Computed values

We ran ωB97M-V//ωB97X-D3(BJ) on the gas-phase ligand exchange TiF4 + AlCl3 → TiClF3 + AlCl2F (remark: not checked against measurements) and found that its ΔH of reaction at 298 K is 5.8 kJ mol⁻¹, its Gibbs free energy of the products relative to the reactants at 100 °C and 1 bar is -1.7 kJ mol⁻¹, its Gibbs free energy of the products relative to the reactants at 200 °C and 1 bar is -3.7 kJ mol⁻¹, its Gibbs free energy of the products relative to the reactants at 300 °C and 1 bar is -5.7 kJ mol⁻¹ and its Gibbs free energy of the products relative to the reactants at 400 °C and 1 bar is -7.8 kJ mol⁻¹.